- Ag3 Ba1 Si1 [No. 160]: HSE12s average volume per atom 24.4 A^3/atom
- Hf1 Mg3 N3 Zr5 [No. 8]: PET-OMAD-S (machine-learned potential) (remark: doubtful) excess enthalpy over a mechanical mixture of C2/m MgZr₂N and C2/m MgHf₂N -0.666 meV atom⁻¹
- magnesium chromate (MgCrO₄) [No. 14], constrained to the MgMoO₄ lattice: PBEsol lowest q = 0 optical phonon frequency ν_opt (minus sign if imaginary) 42.12 cm⁻¹
- LiAgGeO3 [P212121]: HSE06 computed band gap 2.53 eV